compound, symmetry, case, method, remark, result
half-Heusler YPdSb, -, negative charge carriers (e⁻), HSE06 + SOC, -, thermoelectric power (TEP) at 300 K with doping of 1e+18 per cubic centimetre -581 μV/K; thermoelectric power (TEP) at 300 K with doping of 1e+19 per cubic centimetre -387 μV/K; thermoelectric power (TEP) at 300 K with doping of 1e+20 per cubic centimetre -192 μV/K; thermoelectric power (TEP) at 300 K with doping of 1e+21 per cubic centimetre -47 μV/K
Hg2As3Br, C2/c, -, r2SCAN + SOC, "The undoped crystal's own electrons and holes change the coefficient by 10 μV/K or more up to 10¹⁸ per cm³ at 900 K, and the second set's often at heavier doping and lower temperature too. Those values hang on the gap, and on giving electrons and holes the same relaxation time. r2SCAN usually makes a gap too narrow. HSE06 gives these bands a gap of 1.45 eV", intrinsic carrier density at 600 K 1.1e+15 cm^-3; intrinsic carrier density at 900 K 1.1e+17 cm^-3
HoMgIn, P-62m, electrons, r2SCAN + SOC, "The undoped crystal's own electrons and holes change the coefficient by 10 μV/K or more up to 10²¹ per cm³ at 300 K, up to 10²¹ at 600 K and up to 10²¹ at 900 K, and the second set's often at heavier doping and lower temperature too. Those values hang on the overlap, and on giving electrons and holes the same relaxation time. r2SCAN can close a real gap. In the DFT code and without spin-orbit coupling, HSE06 gives these bands no gap", thermoelectric power (TEP) at 300 K with doping of 1e+18 per cubic centimetre -14 μV/K; thermoelectric power (TEP) at 300 K with doping of 1e+19 per cubic centimetre -14 μV/K; thermoelectric power (TEP) at 300 K with doping of 1e+20 per cubic centimetre -14 μV/K; thermoelectric power (TEP) at 300 K with doping of 1e+21 per cubic centimetre -15 μV/K
Be2SeS, P-4m2, -, r²SCAN, -, elastic constant C11 183 GPa; elastic constant C12 24.7 GPa; elastic constant C13 57.5 GPa; elastic constant C33 148 GPa; elastic constant C44 78.0 GPa; elastic constant C66 45.6 GPa
Na2Ge3P3, C2/m, -, r²SCAN, -, phonon cutoff frequency 392 cm^-1; highest longitudinal-optic mode frequency at the Brillouin zone centre 392 cm^-1; mean phonon frequency 202 cm^-1; first-moment Debye temperature 387 K; widest phononic band gap 50 cm^-1; zero-point vibrational energy (ZPVE) 37.6 meV per atom
ZnNi4O5, Immm, -, r2SCAN+U, -, constant-volume specific heat capacity at 298 K 0.535 kJ/(kg K)
Ag2PO3F, C2/c, electrons, r2SCAN + SOC, -, thermoelectric power (TEP) at 900 K with doping of 1e+18 per cubic centimetre -539 μV/K; thermoelectric power (TEP) at 900 K with doping of 1e+19 per cubic centimetre -343 μV/K; thermoelectric power (TEP) at 900 K with doping of 1e+20 per cubic centimetre -158 μV/K
ordered Sr0.8Ca0.2S, I4/mmm, negative charge carriers (e⁻), r2SCAN + SOC, -, thermoelectric power (TEP) at 300 K with doping of 1e+18 per cubic centimetre -501 μV/K; thermoelectric power (TEP) at 300 K with doping of 1e+19 per cubic centimetre -305 μV/K; thermoelectric power (TEP) at 300 K with doping of 1e+20 per cubic centimetre -122 μV/K; thermoelectric power (TEP) at 300 K with doping of 1e+21 per cubic centimetre -31 μV/K